Computed values

Q: What does r²SCAN give for dimanganese antimonide (F-43m) (elements: metals) (remark: another defect is cheaper)?
A: The lowest antisite pair formation energy is 2.11 eV.

Q: What does the study of adsorption in HSE06 (starting from r2SCAN's structures) give for Cu2BeSiSe2S2(100) (C2) (slab: large)?
A: The E_ads of CO (HSE06) is -0.76 eV.

Q: What does r²SCAN give for MgHfPd2Zn (C2/m)?
A: The theoretical bandgap energy is 0.0 eV.

Q: What does r²SCAN give for Th2ZrO6 (C2/c)?
A: The G-modulus is 56 GPa and the Young's modulus is 149 GPa.

Q: What does r²SCAN give for SrY4Si3O13 (P6_3)?
A: The hole self-trapping energy is 1.10 eV and the hole polaron level above the VBM is 2.55 eV.

Q: What does r²SCAN give for Ti4Al2Te (P4/nmm)?
A: The bulk elastic modulus is 109 GPa.

Task: estimate the r2SCAN+rVV10 result for La5RhTe4 (Pccm) (spin-restricted).
Answer: V/N 33 A^3/atom

Q: What does the study of a defect (r2SCAN+rVV10, against HSE06's band edges, with one trapped carrier's self-interaction removed) give for Li substituting for Zn in CdZn2O3 (Cmc2_1)?
A: The dopant formation energy ΔEf at EF = E_VBM + Eg/2 is 1.08 eV.

Task: estimate the r2SCAN+rVV10 result for VGa3 (I4/mmm).
Answer: V/N 14 A^3/atom

Q: What does r²SCAN give for Mg3Co2F12 (P-42_1m)?
A: The crystallographic density Dx is 3.58 g/cm³, the formation energy ΔEcp relative to the most competing phases is 16 meV per atom and the cohesive energy is 4.51 eV/atom.

Q: What does r²SCAN give for Ti2Ni4AlGe(001) (P4/mmm) (spin-restricted)?
A: The E_surf is 2.1 J m-2.

Q: What does r²SCAN give for Sr5Rh2Bi (I4/mcm)?
A: The V/N is 33 A^3/atom.

Task: estimate the r²SCAN result for Ba3V6O17(O2) (P1).
Answer: V/N 15 A^3/atom

Task: estimate the r²SCAN result for Th5Pt2In4(401) (Pbam).
Answer: E_surf 1.1 J m-2

Q: What does HSE06 give for NbSiO4 (I41/amd)?
A: The theoretical bandgap energy is 2.2 eV.

Task: estimate the the study of adsorption in the RPA (on RPBE's orbitals and structures) result for the (110) surface of Li2PdAu (Fm-3m) (sites: 2).
Answer: E(top) − E(best other site) for H in the RPA -0.08 eV